Calculated properties

According to PBEsol, B2NP [R-3m] has a formation energy from the elements of 0.84 eV atom⁻¹.